Formula	System	Theory	Remark	¹⁷O NMR quadrupolar coupling parameter C_Q [MHz]
a-InGaZnO4 obtained at a quenching rate of 270 K ps⁻¹	O atom (bonded to 3 In and 1 Zn; 3.06 Å from the defect) at an O vacancy holding one H (charge -1; as H on metal; the missing O was bonded to 1 In, 1 Ga and 2 Zn; nearest metals Ga at 1.9 Å, Zn at 2.1 Å, In at 2.3 Å, Ga at 2.4 Å and Zn at 2.5 Å)	LAK on r2SCAN geometries	such values missed their lab check; a learned potential made the glass; metals trap two of the electrons, and in HSE06 such forms are almost never as stable as charge +1	2.83